Computed values

Calculations on a Cl atom (in C3H7Cl2Si; bonded to Si; one of 2 alike) of the adsorbed product of the step N-H* + Si(nPr)Cl3 → N-Si(nPr)Cl2* + HCl on NH2- and NH-covered beta-phase Si3N4(0001) (6.0 and 6.0 per nm², respectively) (coverage 0.67 per nm²) with PBEsol ΔSCF on r2SCAN+rVV10 geometries (remark: its lab check passed, but had no case like this; the product may have lower forms) yield a Cl 2p3/2 core-electron binding energy (CEBE) from the adsorbate-free substrate's vacuum level on a scale anchored to one measured line of 203.94 eV.
Calculations on a Cl atom (in Cl2P; bonded to P; accepting an H bond from O; one of 2 alike) of reacted PCl3 (split into Cl2P (on O) and HCl (with H from the slab, with no bond to the surface)) on hydroxylated α-Al2O3(0001), with 15.3 bridging OH per nm² (coverage 0.73 per nm²) with HSE06 ΔSCF on r2SCAN+rVV10 geometries (remark: its lab check passed, but had no case like this; other products may be lower) yield a Cl 2p3/2 core-electron binding energy (CEBE) from the adsorbate-free substrate's vacuum level on a scale anchored to one measured line of 203.56 eV.
Calculations on a Cl atom (in Cl3OW; bonded to W, and to Ru of the surface; one of 2 alike) of reacted WOCl4 (split into Cl3OW (on O and Ru) and Cl (on Ru)) on O(2×2)/Ru(0001) surface with hcp-site O at 1/4 ML coverage (coverage 0.99 per nm²) with PBEsol ΔSCF on r2SCAN+rVV10 geometries (remark: its lab check passed, but had no case like this; other products may be lower) yield a Cl 2p3/2 binding energy (referenced to the Fermi level, calibrated to one measured line) of 198.65 eV.
With HSE06 ΔSCF on r2SCAN+rVV10 geometries, we obtain for a Cl atom (in Cl3Si; bonded to Si; one of 3 alike) of reacted SiCl4 (split into Cl3Si (on O) and Cl (on Ga)) on amorphous InGaZnO4 with 6.9 OH groups/nm² (coverage 0.86 per nm²) (remark: its lab check passed, but had no case like this; one small patch, and a learned potential made the glass; the surface is metastable, as it has a lower form; other products may be lower) a Cl 2p3/2 core-electron binding energy (CEBE) from the adsorbate-free substrate's vacuum level on a scale anchored to one measured line of 205.27 eV.
With PBEsol ΔSCF on r2SCAN+rVV10 geometries, we obtain for a Cl atom (bonded to 3 Rh of the surface) of reacted AlCl3 (split into AlCl2 (on Rh) and Cl (on Rh)) on bare Rh(111) slab (coverage 1.01 per nm²) (remark: its lab check passed, but had no case like this; other products may be lower) a Cl 2p3/2 binding energy (referenced to the Fermi level, calibrated to one measured line) of 198.87 eV.
Calculations on a Cl atom (bonded to Ge of the surface) of reacted SiCl4 (split into Cl3Si (on Ge) and Cl (on Ge)) on bare Ge(100), with buckled dimers (p(2×2)) (coverage 0.78 per nm²) with r2SCAN ΔSCF on r2SCAN+rVV10 geometries (remark: its lab check passed, but had no case like this; other products may be lower) yield a Cl 2p3/2 core-electron binding energy (CEBE) from the adsorbate-free substrate's vacuum level on a scale anchored to one measured line of 203.08 eV.
With r2SCAN ΔSCF on r2SCAN+rVV10 geometries, we obtain for a Cl atom (bonded to 3 Mo of the surface; one of 4 alike) of reacted Si2Cl6 (split into 2 × ClSi (on Mo) and 4 × Cl (on Mo)) on bare Mo(110) (coverage 0.89 per nm²) (remark: its lab check passed, but had no case like this; other products may be lower) a Cl 2p3/2 binding energy (referenced to the Fermi level, calibrated to one measured line) of 199.24 eV.
Calculations on a Cl atom (bonded to Mo, and to Zr of the surface; accepting an H bond from O) of intact adsorbed MoO2Cl2 on hydroxyl-covered monoclinic ZrO2(-111) with a bridging OH density of 4.5 × 10¹⁴ cm⁻² (coverage 0.75 per nm²) with HSE06 ΔSCF on r2SCAN+rVV10 geometries (remark: its lab check passed, but had no case like this; a bond of the surface opens) yield a Cl 2p3/2 core-electron binding energy (CEBE) from the adsorbate-free substrate's vacuum level on a scale anchored to one measured line of 203.08 eV.
Calculations on a Cl atom (in CH3Cl2HfO; bonded to Hf; Cl-Hf 2.39 Å) of the adsorbed product of the step O-HfCl3* + MeOH → O-HfCl2(OMe)* + HCl (earlier: HfCl4 binds at O-H and loses Cl as HCl) on α-cristobalite SiO2(101) with 4.9 single silanols per nm² (coverage 0.61 per nm²) with PBEsol ΔSCF on r2SCAN+rVV10 geometries (remark: its lab check passed, but had no case like this; the product may have lower forms) yield a Cl 2p3/2 core-electron binding energy (CEBE) from the adsorbate-free substrate's vacuum level on a scale anchored to one measured line of 204.81 eV.
With r2SCAN ΔSCF on r2SCAN+rVV10 geometries, we obtain for a Cl atom (bonded to Ga) of intact adsorbed GaCl3 on bare Ir(111) slab (coverage 0.98 per nm²) (remark: its lab check passed, but had no case like this; at best metastable, as a reacted form is lower; a charge-transfer final state, so the main line may lie higher) a Cl 2p3/2 binding energy (referenced to the Fermi level, calibrated to one measured line) of 197.96 eV.
Calculations on a Cl atom (bonded to Si of the surface) of reacted PCl3 (split into Cl2P (on Si) and Cl (on Si)) on Si(100)-(2×1), with one H on each dimer atom (coverage 0.85 per nm²) with HSE06 ΔSCF on r2SCAN+rVV10 geometries (remark: its lab check passed, but had no case like this; other products may be lower) yield a Cl 2p3/2 core-electron binding energy (CEBE) from the adsorbate-free substrate's vacuum level on a scale anchored to one measured line of 203.91 eV.
Calculations on a Cl atom (in CH3Cl2Si; bonded to Si) of reacted SiMeCl3 (split into CH3Cl2Si (on Co and Si) and Cl (on Co and Si)) on bare CoSi2(111), ending in a Si-Co-Si trilayer (coverage 0.91 per nm²) with RPBE ΔSCF on r2SCAN+rVV10 geometries (remark: its lab check passed, but had no case like this; other products may be lower) yield a Cl 2p3/2 binding energy (referenced to the Fermi level, calibrated to one measured line) of 198.83 eV.
Calculations on a Cl atom (bonded to Mo, and to Mg of the surface) of intact adsorbed MoO2Cl2 on bare MgO(100) (coverage 0.71 per nm²) with r2SCAN ΔSCF on r2SCAN+rVV10 geometries (remark: its lab check passed, but had no case like this; a bond of the surface opens) yield a Cl 2p3/2 core-electron binding energy (CEBE) from the adsorbate-free substrate's vacuum level on a scale anchored to one measured line of 203.23 eV.
With RPBE ΔSCF on r2SCAN+rVV10 geometries, we obtain for a Cl atom (bonded to Cr; one of 2 alike) of gaseous dichlorodioxochromium (CrO2Cl2) (isolated molecule) a Cl 2p3/2 XPS binding energy on the vacuum scale with single-line experimental calibration of 206.37 eV and a Cl 2p3/2 binding energy minus that of Cl bonded to H in gaseous HCl of -1.02 eV.
Calculations on a Cl atom (in BCl2; bonded to B; one of 2 alike) of reacted BCl3 (split into BCl2 (on N) and Cl (on Ga)) on bare GaN(10-10) (coverage 1.01 per nm²) with r2SCAN ΔSCF on r2SCAN+rVV10 geometries (remark: its lab check passed, but had no case like this; other products may be lower) yield a Cl 2p3/2 core-electron binding energy (CEBE) from the adsorbate-free substrate's vacuum level on a scale anchored to one measured line of 205.68 eV.
With HSE06 ΔSCF on r2SCAN+rVV10 geometries, we obtain for a Cl atom (bonded to Si, and to Hf of the surface; Cl-Si 2.14 Å, Cl-surface Hf 2.99 Å) of intact adsorbed Si(nPr)Cl3 on hydroxylated (-111) surface of monoclinic HfO2 with 2.3 terminal and 2.3 bridging OH groups per nm² (coverage 0.76 per nm²) (remark: its lab check passed, but had no case like this; at best metastable, as a reacted form is lower) a Cl 2p3/2 core-electron binding energy (CEBE) from the adsorbate-free substrate's vacuum level on a scale anchored to one measured line of 204.93 eV.
Calculations on a Cl atom (bonded to Zn, and to Cu of the surface; one of 2 alike) of intact adsorbed ZnCl2 on bare Cu(111) slab (coverage 1.14 per nm²) with r2SCAN ΔSCF on r2SCAN+rVV10 geometries (remark: its lab check passed, but had no case like this; at best metastable, as a reacted form is lower) yield a Cl 2p3/2 binding energy (referenced to the Fermi level, calibrated to one measured line) of 197.97 eV.
With r2SCAN ΔSCF on r2SCAN+rVV10 geometries, we obtain for a Cl atom (bonded to P of the surface) of reacted Cl2 (split into Cl (on In) and Cl (on P)) on bare InP(110) (coverage 0.68 per nm²) (remark: its lab check passed, but had no case like this; other products may be lower) a Cl 2p3/2 core-electron binding energy (CEBE) from the adsorbate-free substrate's vacuum level on a scale anchored to one measured line of 204.32 eV.
Calculations on a Cl atom (bonded to Al and 2 Ni of the surface) of reacted SiMeCl3 (split into CH3Cl2Si (on Ni) and Cl (on Al and Ni)) on bare NiAl(110) (coverage 1.08 per nm²) with RPBE ΔSCF on r2SCAN+rVV10 geometries (remark: its lab check passed, but had no case like this; other products may be lower) yield a Cl 2p3/2 binding energy (referenced to the Fermi level, calibrated to one measured line) of 198.92 eV.
Calculations on a Cl atom (bonded to Al of the surface) of reacted HCl (split into Cl (on Al) and H (on N)) on bare AlN (10-10) substrate (coverage 1.08 per nm²) with PBEsol ΔSCF on r2SCAN+rVV10 geometries (remark: its lab check passed, but had no case like this; other products may be lower) yield a Cl 2p3/2 core-electron binding energy (CEBE) from the adsorbate-free substrate's vacuum level on a scale anchored to one measured line of 203.43 eV.
With r2SCAN ΔSCF on r2SCAN+rVV10 geometries, we obtain for a Cl atom (bonded to 3 Co of the surface; one of 3 alike) of reacted Si2Cl6 (split into Cl3Si2 (on Co) and 3 × Cl (on Co)) on bare Co(0001) slab (coverage 1.19 per nm²) (remark: its lab check passed, but had no case like this; other products may be lower) a Cl 2p3/2 binding energy (referenced to the Fermi level, calibrated to one measured line) of 198.48 eV.
Calculations on a Cl atom (in Cl3Hf; bonded to Hf; one of 2 alike) of the adsorbed product of the step HfCl4 → HfCl3* + Cl* on bare Pt(111) slab (coverage 0.94 per nm²) with PBEsol ΔSCF on r2SCAN+rVV10 geometries (remark: its lab check passed, but had no case like this; the program warned about the relaxation's electronic state; the product may have lower forms) yield a Cl 2p3/2 binding energy (referenced to the Fermi level, calibrated to one measured line) of 197.99 eV.
Calculations on a Cl atom (bonded to P, and to Ru of the surface) of intact adsorbed PCl3 on bare RuAl (110) substrate (coverage 1.00 per nm²) with PBEsol ΔSCF on r2SCAN+rVV10 geometries (remark: its lab check passed, but had no case like this; at best metastable, as a reacted form is lower) yield a Cl 2p3/2 binding energy (referenced to the Fermi level, calibrated to one measured line) of 198.87 eV.
With r2SCAN ΔSCF on r2SCAN+rVV10 geometries, we obtain for a Cl atom (bonded to Mo, and to Ni of the surface) of intact adsorbed MoCl5 on bare NiSi(010), in the setting Pnma, whose b is the shortest axis (coverage 0.89 per nm²) (remark: its lab check passed, but had no case like this; the thin slab distorts; the surface is metastable, as it has a lower form; partly dissociated, with a bond stretched by over 18%; at best metastable, as a reacted form is lower) a Cl 2p3/2 binding energy (referenced to the Fermi level, calibrated to one measured line) of 198.36 eV.
Calculations on a Cl atom (bonded to 3 W of the surface) of the adsorbed product of the step MoOCl4 → MoOCl3* + Cl* on bare W(110) (coverage 0.88 per nm²) with PBEsol ΔSCF on r2SCAN+rVV10 geometries (remark: its lab check passed, but had no case like this; not fully relaxed in its magnetic state; the product may have lower forms) yield a Cl 2p3/2 binding energy (referenced to the Fermi level, calibrated to one measured line) of 199.63 eV.